Simulation summary

compound	space group	functional	result
calcium gallium nitride (CaGa<sub>2</sub>N<sub>2</sub>)	R-3m	r²SCAN	density ρ 5.22 g cm⁻³; E<sub>hull</sub> (compound itself excluded from the hull) 15 meV per atom; cohesion energy 4.23 eV atom⁻¹
AlSiTe3	P-31m	optB88-vdW	density ρ 4.89 g cm⁻³; E<sub>hull</sub> (compound itself excluded from the hull) -17 meV per atom
Ca5Ni2As	I4/mcm	r²SCAN	density ρ 3.24 g cm⁻³; E<sub>hull</sub> (compound itself excluded from the hull) 69 meV per atom; cohesion energy 3.26 eV atom⁻¹; electronic density of states at the Fermi level N(E<sub>F</sub>) 0.36 per eV per atom
Hg<sub>2</sub>GeF<sub>6</sub>	R3m	r²SCAN+rVV10	density ρ 5.64 g cm⁻³; E<sub>hull</sub> (compound itself excluded from the hull) 95 meV per atom; cohesion energy 3.25 eV atom⁻¹
mercury beryllium selenide (HgBeSe<sub>2</sub>)	I-42d	r²SCAN	density ρ 6.82 g cm⁻³; E<sub>hull</sub> (compound itself excluded from the hull) 30 meV per atom; cohesion energy 2.90 eV atom⁻¹
yttrium aluminum nitride (YAl<sub>7</sub>N<sub>8</sub>)	Cm	r²SCAN	density ρ 3.59 g cm⁻³; E<sub>hull</sub> (compound itself excluded from the hull) 152 meV per atom; cohesion energy 5.74 eV atom⁻¹
Zn<sub>2</sub>GeSiP<sub>4</sub>	I-4	r²SCAN	density ρ 3.80 g cm⁻³; E<sub>hull</sub> (compound itself excluded from the hull) 0 meV per atom; cohesion energy 3.48 eV atom⁻¹
scandium titanium boride (ScTiB<sub>4</sub>)	P6/mmm	r²SCAN	density ρ 4.07 g cm⁻³; E<sub>hull</sub> (compound itself excluded from the hull) 2 meV per atom; cohesion energy 6.59 eV atom⁻¹; electronic density of states at the Fermi level N(E<sub>F</sub>) 0.24 per eV per atom